formula & space group & system & functional & remark & result \\
\hline
perovskite KTaO3 with 2 Nb for Ta in 8 formula units & - & one quasi-random cell, stress-free, space group Cm & r2SCAN+rVV10 & not checked against measurements & mean potassium–ligand distance 2.818 Å; minimum bond length around K 2.789 Å; ECoN(K) 12.0; Δr_max(K) from the ideal site 0.03 Å; mean niobium–ligand distance 1.980 Å; minimum bond length around Nb 1.890 Å \\
Ge3≡Ge• dangling bond near the GeO₂/Ge(001) interface & - & 1.5 Å into the Ge from interface 2, total charge 0, reaction: Ge• + H2O → Ge-OH + H & HSE06 + transition-state theory with a kT/h prefactor & one path at one site in one model; more than one step, with one saddle converged; not checked against measurements & common logarithm of the forward rate coefficient in s⁻¹, with zero-point correction, at 125 °C -5.0; common logarithm of the forward rate coefficient in s⁻¹, with zero-point correction, at 400 °C 2.6 \\
gaseous YOCl & - & name: chlorooxoyttrium & binary-encounter-Bethe (BEB) theory on G0W0 levels//ωB97X-D3(BJ) & not checked against measurements & maximum total electron-impact ionization cross section 11.0 Å²; electron impact energy at maximum σ_ion 70 eV \\
ZnInGaO4 & R3m & Co on Zn's site, ordered model, neutral, 3 unpaired electrons, 1e20 defects/cm³ & r2SCAN + T-matrix and Boltzmann transport & this method missed its lab check; leaves out scattering by the defect's spin or reorientation; the real, disordered material conducts heat much less well & κ_lat perpendicular to c at 300 K 27.1 W m-1 K-1; phonon thermal conductivity parallel to the c-axis at T = 300 K 17.2 W m-1 K-1 \\
amorphous Ga-Zn oxide (Ga:Zn = 2:1) & - & Ga atom (with a share of the trapped electrons; neighbours O at 1.87, 1.91 and 2.01 Å; nearest metal Ga at 2.43 Å; 1.79 Å from the defect) at an O vacancy (charge 0; the missing O was bonded to 2 Ga and 2 Zn; nearest metals Ga at 1.6 Å, Ga at 1.8 Å, Zn at 2.5 Å, Zn at 2.6 Å and Zn at 2.8 Å) & LAK ΔSCF on r2SCAN geometries & not checked against measurements; a learned potential made the glass & Ga 2p core-level shift (CLS) from the mean Ga binding energy in the pristine film -0.16 eV \\
bare (001)-oriented monoclinic WO₃ surface & - & ordered monolayer of the carboxylic acid C7HF5O2 (R-COOH → RCOO* + H*, R = pentafluorophenyl, H* on a surface anion), 1.84 molecules/nm², 1 per cell & rev-vdW-DF2 & not checked against measurements; protons moved, so the layer isn't quite the equation's product & ΔE_rxn per molecule (vs uncoated surface + gas, negative if favourable) -1.46 eV; areal reaction energy ΔE/A (uncoated surface and gas as reference, ΔE < 0 favorable) -2.7 eV/nm² \\
interstitial-type O defect near the boundary of non-crystalline HfO₂ on non-crystalline In₂O₃ & - & 2.3 Å from interface 2 in a-In₂O₃, coordinated by 1 In and 1 O in the +2 charge state and by 3 In in the -2 charge state & HSE06 & one site in one model; the defect moves or rebonds away from this site; its depth differs with its charge & net spin polarization N↑ − N↓ in charge state -2 0.00 Bohr magnetons; length of the shortest bond formed by the O atom, with In, charge state -2 2.046 Å; intrinsic atomic orbital (IAO) partial charge of O in charge state -2 -0.85 e \\
α-Al2O3 & R-3c & Li on Al's site, charge -1, spin 1/2, about C1 symmetry, nucleus: O with 3 Al at 1.80 to 1.86 Å and 1 Li at 2.23 Å, 2.69 Å from the atom with the most spin & HSE06 & - & ¹⁷O A_iso -3.99 MHz; anisotropic ¹⁷O hyperfine coupling constant b (A∥ = a + 2b) -4.76 MHz; e²qQ/h for ¹⁷O 3.68 MHz; EFG asymmetry parameter η 0.16; atomic spin population (Voronoi partitioning) 0.025 electrons; s-projected spin magnetization within the atom's PAW sphere 0.001 electrons \\